Computed values

TASK predicts that V_O near the HfO₂/InP(001) interface (In-terminated InP) (2.1 Å into the amorphous HfO2 from interface 1, the upper cation-terminated (001) face of InP against HfO2, at a site bonded to 3 Hf) (remark: one site in one model; a metastable level in HSE06; includes a wider rearrangement of the stack; the carrier is trapped on other atoms nearby; not converged with the cell's size; the same calculation in HSE06 missed its lab check) has an energy of the +1/0 transition level relative to the valence-band edge of InP of 0.74 eV.